DFT results

Crystal	Symmetry	Theory	Relative DMFT spectral weight of the magnetic ions at the poorer gap edge (taken as 0 for no gap or a gap set by a wide band) [%]	Average long-lived magnetic moment of the Fe atoms from DMFT [Bohr magnetons]
trigonal GaCo3Fe2	P-3m1	r²SCAN+DMFT at 600 K with a fixed double counting	0.00	2.51